[DFT (PBEsol)] orthorhombic Cd-Zn compound Cd3Zn5 in Pmm2: lattice parameter a = 2.860 Å, cell length b = 9.095 Å, lattice parameter c = 5.134 Å, ρ = 8.258 g/cc, mean nearest-neighbor separation = 2.764 Å, d_min(Cd–first shell) = 2.795 Å
[DFT (PBEsol)] monoclinic hafnium tantalum niobium carbide HfTa2Nb2C5 in Cm, +1.6% (001) biaxial strain: lattice parameter a = 9.932 Å, cell length b = 4.536 Å, lattice parameter c = 7.122 Å, ρ = 11.39 g/cc, mean nearest-neighbor separation = 2.226 Å, d_min(Nb–first shell) = 2.219 Å